First-principles data

Ta_Ti in TiSi₂(131) (C54 phase, Si/Ti termination, site depth 4.6 Å), cell edges a₀ < b₀ < c₀ by RPBE on rescaled rev-vdW-DF2 geometries (remark: the same calculation in rev-vdW-DF2 missed its lab check on pure metals) -> substitution energy (Ta taken from solid Ta, Ti returned to solid Ti) 0.15 eV
Au on Ru's site in amorphous Ru50Ti50, mean over sites by RPBE on r²SCAN geometries (remark: not checked against measurements; a learned potential made the glass) -> substitution energy (against bulk Au and bulk Ru) 0.21 eV
one Ni atom filling a single Al vacancy in the top atomic layer of the Al-terminated (100) facet of NiAl by r²SCAN+rVV10 on rescaled rev-vdW-DF2 geometries (remark: the same calculation in rev-vdW-DF2 missed its lab check on pure metals; the clean slab may be magnetic) -> substitution energy (Ni taken from ferromagnetic solid Ni, Al returned to solid Al) 0.37 eV
substitutional Rh at the Mo site 1.7 Å below the Si-terminated (10-11) surface of hexagonal MoSi₂ by rev-vdW-DF2 (remark: this method missed its lab check on pure metals) -> substitution energy (Rh taken from solid Rh, Mo returned to solid Mo) -0.14 eV, segregation energy (from the like site 4.6 Å deep, negative if this site is favored) -0.50 eV
Mo_Si in NiSi(010) (Ni/Si-terminated, site depth 5.0 Å), lattice parameters b < a < c by r²SCAN+rVV10 on rescaled rev-vdW-DF2 geometries (remark: the same calculation in rev-vdW-DF2 missed its lab check on pure metals) -> substitution energy (Mo taken from solid Mo, Si returned to solid Si) 3.08 eV
substitutional W at the Si site 5.0 Å below the Si/Ti-terminated TiSi(210) surface, cell axes ordered b < c < a by rev-vdW-DF2 (remark: this method missed its lab check on pure metals) -> substitution energy (W taken from solid W, Si returned to solid Si) 3.16 eV
Nb-for-W substitution in amorphous W₅₀Si₂₀N₃₀, arithmetic mean over sites by r²SCAN (remark: not checked against measurements; a learned potential made the glass) -> substitution energy (against bulk Nb and bulk W) -1.26 eV
stepped Ru(10-15) with one Ru atom at a depth of 2.3 Å replaced by H, H sitting off-center within the vacancy, E_f of the vacancy included by BEEF-vdW on rescaled rev-vdW-DF2 geometries (remark: the same calculation in rev-vdW-DF2 missed its lab check on pure metals; metastable, as the impurity lies lower away from the site) -> substitution energy (H taken from gaseous ½ H2, Ru returned to solid Ru) 2.09 eV, segregation energy (from the like site 3.9 Å deep, negative if this site is favored) -0.54 eV